Simulation summary

- a C dangling bond (backed by three Si) with added Br near the interface of SiO2 on the polar faces of 4H-SiC, 0.9 Å into the 4H-SiC from interface 2, the C face, (000-1), of 4H-SiC against SiO2: r²SCAN (remark: one site in one model; one charge is only metastable; a lower structure may be missing; its depth differs with its charge; the same calculation in HSE06 missed its lab check) Fermi level above the 4H-SiC VBM at which charge states +1 and 0 have equal formation energy -0.02 eV